{"formula": "titanium-containing Σ = 5 (001) twist boundary in face-centred cubic Ir", "case": "occupying Ir lattice sites, 1.35 solutes per nm²", "xc": "r2SCAN + Landauer transport", "remark": "this method missed its lab check on pure metals' clean boundaries; may not be converged", "increase in resistance-area product over the clean boundary [fΩ m²]": 0.075, "specific resistance (resistance × area) [fΩ m²]": 0.679, "average probability of electron reflection [%]": 57.9, "ballistic Landauer conductance per unit area [×10¹⁵ S/m²]": 0.8531}